Q: What does r2SCAN give for Cr4Ti5GeO18 (P1) (remark: without LO-TO splitting)?
A: The maximum zone-center phonon frequency (no LO-TO splitting) is 792 1/cm.

Q: What does r2SCAN+rVV10 give for Mn4Sb2S7 (P-1) (remark: without LO-TO splitting)?
A: The maximum zone-center phonon frequency (no LO-TO splitting) is 308 1/cm.

Q: What does r2SCANh give for NaLiMg(O2)2 (Imma) (remark: without LO-TO splitting)?
A: The maximum zone-center phonon frequency (no LO-TO splitting) is 896 1/cm.

Task: estimate the HSEsol result for MgZnP4 (P41) (remark: without LO-TO splitting).
Answer: maximum zone-center phonon frequency (no LO-TO splitting) 494 1/cm

Q: What does PBE0 give for LuZn3Hf3F21 (C2/c) (remark: without LO-TO splitting)?
A: The maximum zone-center phonon frequency (no LO-TO splitting) is 656 1/cm.

Task: estimate the HSE06+D3 result for AuBTe2 (I-42d) (remark: without LO-TO splitting).
Answer: maximum zone-center phonon frequency (no LO-TO splitting) 559 1/cm

Task: estimate the r2SCANh result for BeTaNF4 (P4/nmm) (remark: without LO-TO splitting).
Answer: maximum zone-center phonon frequency (no LO-TO splitting) 868 1/cm

Task: estimate the HSEsol result for Rb2Sn4TeCl8 (I4/m) (remark: without LO-TO splitting).
Answer: maximum zone-center phonon frequency (no LO-TO splitting) 271 1/cm

Task: estimate the r2SCANh result for Pb4La4Ti7O24 (P-3) (remark: without LO-TO splitting).
Answer: maximum zone-center phonon frequency (no LO-TO splitting) 805 1/cm

Q: What does r2SCAN give for Mg3ZnO4 (Pm-3m) (remark: without LO-TO splitting)?
A: The maximum zone-center phonon frequency (no LO-TO splitting) is 534 1/cm.

Task: estimate the r2SCAN result for Rb3K3BaHfNb6O21 (R3) (remark: without LO-TO splitting).
Answer: maximum zone-center phonon frequency (no LO-TO splitting) 843 1/cm

Q: What does r2SCAN+rVV10 give for K2NaSbSeS3 (Cm) (remark: without LO-TO splitting)?
A: The maximum zone-center phonon frequency (no LO-TO splitting) is 370 1/cm.

Task: estimate the PBEsol result for LiGaTi2O6 (Cm) (remark: without LO-TO splitting).
Answer: maximum zone-center phonon frequency (no LO-TO splitting) 733 1/cm

Task: estimate the r2SCANh result for Li2AgAuS2 (C2/m) (remark: without LO-TO splitting).
Answer: maximum zone-center phonon frequency (no LO-TO splitting) 398 1/cm

Q: What does r2SCANh give for orthorhombic perovskite bismuth indate (Pna21) (remark: without LO-TO splitting)?
A: The maximum zone-center phonon frequency (no LO-TO splitting) is 612 1/cm.

Task: estimate the HSEsol result for AgMgGaSe3 (Cm) (remark: without LO-TO splitting).
Answer: maximum zone-center phonon frequency (no LO-TO splitting) 307 1/cm